At the DFT-r2SCAN level, CoNi2Al3 in P-3m1 shows a density of states within about 0.4 eV of the Fermi energy of 0.584 states/eV per atom.
According to optB88-vdW, a substitutional Al impurity at the Si site (site 2 of 7) in Si7C6Ge in #8 (x_Al = 7.14%) has a density of states within about 0.4 eV of the Fermi energy of 0.021 states/eV per atom.
According to DFT-PBEsol, a substitutional Pt impurity at the Ag site in HfAgGa2 in #123 (x_Pt = 25%) has a density of states within about 0.4 eV of the Fermi energy of 0.400 states/eV per atom.
At the DFT-PBEsol level, Cr3MoFeCoB4 in Pm shows a density of states within about 0.4 eV of the Fermi energy of 0.858 states/eV per atom, a spin polarisation near the Fermi level of -6.21 % and a maximum spin magnetic moment on a single atom of 1.595 Bohr magnetons.